First-principles data

CoMo2S4 [C2/m] (double counting: fixed, kelvin: 600) was studied in PBEsol+DMFT at 600 K with a fixed double counting, paramagnetic, where its paramagnet's gap by DMFT equals 0.0 eV, its lasting local moment by DMFT equals 1.40 μB and its instantaneous local moment by DMFT equals 1.76 μB.